formula	space group	theory	shear modulus (Hill average) [GPa]	Young's modulus (Hill average) [GPa]	elastic constant C11 [GPa]	elastic constant C12 [GPa]	elastic constant C13 [GPa]	elastic constant C33 [GPa]
trigonal Ga4Te2SeS	P3m1	MACE-MPA-0+D3(BJ) (machine-learned potential)	18.18	46.08	73.68	23.59	16.49	46.33
Mo4S7Se	P3m1	PET-OMat-S+D3(BJ) (machine-learned potential)	36.02	89.74	207.0	54.17	12.29	61.87